{"formula": "Ti5Si", "sg": "P-62m, hexagonal", "xc": "r²SCAN", "ρλ figure of merit along the worst transport axis [×10⁻¹⁶ Ω m²]": 19.7}